## BiRbSe2 (space group R-3m)
HSE06 hybrid DFT results
calculated minimum vertical gap between the valence and conduction bands: 2.12 eV

## Ru2H (space group P-31m)
r2SCAN meta-GGA results
net magnetization: 0.00 μB/atom

## BaAuPb3 (space group I4mm)
phonons alone in r2SCAN, at 300 K results
electron MFP at 300 K from r²SCAN: 7.0 nm

## Pb(HCO2)2 (lead diformate) (space group Imm2)
r2SCAN meta-GGA results
calculated band gap: 3.99 eV

## NaCl-type copper monochloride
r2SCAN+rVV10 results
remark: or more
vertical energy gap from the conduction band edge to the next band up: 5.00 eV
minimum interband spacing to the next-higher band over near-edge electron states: 5.00 eV

## SnIBr (tin(II) bromide iodide) (space group Pnma)
r2SCAN+rVV10 results
frequency of the lowest-lying optic mode at the zone centre: 27 cm⁻¹
highest optical phonon frequency for q → 0 including the nonanalytic term: 179 cm⁻¹
mean wavenumber of the polar vibrational modes: 51 cm⁻¹

## BaAuSb (space group P63/mmc)
r2SCAN+rVV10, harmonic results
RMS displacement of Sb along one axis at 298 K (r2SCAN+rVV10): 0.100 angstrom

## cubic Sn2K2O3
at 0 K, r2SCAN results
max. clamped EO coefficient r_ij: 0.55 pm/V
n³r^S in the optimum orientation: 5.4 pm/V
largest clamped electro-optic figure of merit n³r/ε with ε along the field: 0.61 pm/V

## Ga2Au (space group Fm-3m)
r2SCAN meta-GGA results
ρ_calc: 9.85 g/cc
decomposition energy ΔE_d (compound minus competing phases): -79 meV atom⁻¹
cohesion energy: 3.26 eV/atom
D(E_F): 0.28 per eV per atom

## Ti2SiAs3 (space group P-4m2)
DFT (PBE) results
net magnetization: 0.00 μB/atom

## Mg4Rh7As6 (space group Im-3m)
PBEsol, Reuss's bound at 300 K results
PBEsol Reuss bulk modulus K_R at 300 K: 145.1 GPa

## CuLuPbSe3 (space group Cmcm)
r2SCAN, of the electrons alone, at long wavelengths results
index of refraction: 3.220
birefringence: 0.189

## InCa2SbTe4 (space group Cmmm)
rev-vdW-DF2 results
net magnetization: 0.00 μB/atom

## AuK3SO4 (space group P-43m)
r2SCAN+rVV10 results
E_f: -1.46 eV/atom

## PdBaS2 (space group Cmcm), temperature: 300
Boltzmann equation in PET-MAD, on a structure that the potential relaxed and DFT didn't results
off-diagonal share of the lattice thermal conductivity at 300 K in an MLIP-based BTE calculation: 4 %
four-phonon scattering fraction for heat-carrying phonons at 300 K (BTE, MLIP): 15 %
mean free path above which phonons carry half of the heat at 300 K (Boltzmann transport, machine-learned potential): 9.5 nm

## B4 magnesium selenide
r2SCAN meta-GGA results
high-frequency dielectric constant: 4.23
frequency of the lowest-lying optic mode at the zone centre: 60 cm⁻¹
highest optical phonon frequency for q → 0 including the nonanalytic term: 343 cm⁻¹
experiment: MgSe (rock-salt, Fm-3m): electronic permittivity = 5.95

## CsV3O6(SeO3)2 (space group P63)
r2SCAN, of the electrons alone, at long wavelengths results
index of refraction: 2.052
birefringence: 0.293

## PdCs2H4 (space group I4/mmm)
HSE06 hybrid DFT results
calculated minimum vertical gap between the valence and conduction bands: 3.81 eV

## Ga3MgLi2 (space group R-3m)
r2SCAN, from the optical spectrum results
free-carrier plasma energy: 3.76 eV

## MgPo6Te2 (space group P4/nmm)
r2SCAN, for the best-conducting or the mean polarisation results
first plasmon energy E_p (best-conducting or mean polarisation): 4.32 eV

## ZrCu2Cl6 (space group R-3)
HSE06 hybrid DFT results
calculated band gap: 2.98 eV

## CsGeBr2Cl (space group Cmc2_1)
r2SCAN+rVV10 results
net magnetization: 0.00 μB/atom

## dolomite-type BaSnB2O6
r2SCAN meta-GGA results
ρ_calc: 4.80 g/cc
decomposition energy ΔE_d (compound minus competing phases): -22 meV atom⁻¹
cohesion energy: 6.08 eV/atom

## LaCsGeTe4 (space group P2_1)
r2SCAN meta-GGA results
ferroelectric double-well depth: 13.8 meV atom⁻¹

## Cs2Pd3Bi3 (space group P-6m2), no spin
r2SCAN+rVV10 results
E_f: -0.36 eV/atom

## SrTiB2O6 (space group R-3)
HSE06 hybrid DFT results
static dielectric constant κ: 14.3

## ZrHgPbS4 (space group I-4)
HSE06 hybrid DFT results
net magnetization: 0.00 μB/atom

## CuK3O (space group Pm-3m)
HSE06 hybrid DFT results
calculated band gap: 1.50 eV

## PbPt5Si (space group P4/mmm)
r2SCAN meta-GGA results
ρ_calc: 17.46 g/cc
cohesion energy: 5.54 eV/atom
D(E_F): 0.16 per eV per atom

## CaTaN2 (space group R-3m)
linear response in r2SCAN results
electron-phonon coupling constant λ (r2SCAN): 1.24

## WTeSe (space group Pnma)
r2SCAN meta-GGA results
net magnetization: 0.00 μB/atom

## triclinic IrTe2 (space group P-1), no spin
r2SCAN+rVV10 results
ρ_calc: 10.17 g/cc
cohesion energy: 4.51 eV/atom
D(E_F): 0.293 per eV per atom
experiment: IrTe2 (P-3m1): density = 10.3 g/cm³ (X-ray density)